orthorhombic WMoIrCu (Pmmm) by LDA -> electronic density of states near the Fermi level (within about 0.2 eV) 0.866 states/eV per atom, mean Fermi velocity ⟨v_F⟩ 3.980 10⁵ m/s
monoclinic WMoTeS₂Se (Pm) by rVV10 (remark: doubtful: it relaxed to a cell whose proportions differ from the given one's by over 8%) -> hole effective mass (harmonic mean over directions) 1.101 mₑ, G_H 30.45 GPa, VRH Young's modulus 75.46 GPa, highest Γ-point phonon frequency of the simulation cell 388.1 1/cm, formation energy referenced to the R3m phases of WMoS₃Se and WMoTe₃Se 6.059 meV/atom, Poisson's ratio (Hill) 0.239
InScMo2O8 (P-3m1) by PET-MAD-S 1.6 (machine-learned potential) -> cell volume per atom 17.9 Å3/atom
hexagonal Ga₄P₃N (P6₃mc) by GGA-PBEsol -> cell volume per atom 17.6 Å3/atom
rhombohedral SnGe₄Se₄Te (R3m), -1.5% biaxial strain in the (0001) plane by SevenNet-l3i5 (machine-learned potential) (remark: without LO-TO splitting) -> highest optical phonon frequency at Γ 204 1/cm
Sr2PdO3 (Immm) by PET-OMat-S (machine-learned potential) -> highest Γ-point phonon frequency of the simulation cell 661.4 1/cm
Zr6RuAlC4 (P-6m2) by HSE06 (remark: doubtful: it includes the strain energy of another functional's geometry) -> heat of formation -0.83 eV atom⁻¹
PInO3 (Cmc21) by MACE-MPA-0+D3(BJ) (machine-learned potential) -> heat of formation -1.91 eV atom⁻¹